First-principles data

We ran r2SCAN+rVV10 on rhombohedral lanthanum yttrium chloride LaYCl6 (R-3) and found that its effective mass of electrons is 25.00 m0.